Computed values

compound & space group & case & theory & remark & result & expt. \\
\hline
cadmium(II) telluride (CdTe) & Pnma, No. 62 & - & rev-vdW-DF2 & - & density 5.908 g/cm³; mean distance to the nearest neighbour 2.804 Å; lattice constant a 9.283 Å; lattice constant b 4.552 Å; lattice constant c 6.387 Å; mean distance from the Cd site to its 3 nearest neighbours 2.813 Å & CdTe (cubic, F-43m): density = 5.87 g/cm³ (300 K) \\
InAsS₄ & I4̄, No. 82 & - & HISS+SOC & - & lowest optical phonon at the zone centre (negative if imaginary) 76.79 cm⁻¹ & - \\
NdNi4Cu & Cmmm & -1.5% biaxial strain in the (001) plane & DFT-PBEsol & doubtful: the run may have ended in a false, metastable or unconverged electronic or spin state & net magnetic moment 0.43 μB per atom & - \\
InB₃N₂P₂ & Pmm2, No. 25 & under biaxial strain of +3% in the (010) plane, other dimensions fixed & GW (G0W0@HSE06) & - & calculated band gap 0.62 eV & - \\
Zr₂Ti₂O & P4/mmm, No. 123 & ε_biax = +0.8% in the (110) plane & LAK & - & density of states within about 0.2 eV of the Fermi level 0.909 states/eV per atom; energy relative to the unstrained cell 1.577 meV/atom; mean in-plane stress, positive in tension 2.081 GPa & - \\
Al₆Ga₂Ir & P6̄2m, No. 189 & - & MACE-MPA-0 (machine-learned potential) & without LO-TO splitting & highest zone-center phonon frequency 300 cm⁻¹ & - \\
Pt₂WMoNbSi₆ & P1, No. 1 & P1-type order, 100% pairs of dissimilar atoms & hybrid DFT (HSE06) & doubtful: the average over energy may be far from the value at the Fermi level itself, and can even change the other way & density of states within about 0.4 eV of the Fermi level 0.354 states/eV per atom & - \\
LiLuF4 & I41/a & - & DFT (LDA) & - & calculated smallest direct gap 7.102 eV & band gap = 10.4 eV (scheelite, single crystal) \\